Computed values

BiSbSeTe₂ [R3̄m, rhombohedral], free-standing 2D crystal, 2 layers; HSE06+D3(BJ); mean electron effective mass 0.10 electron masses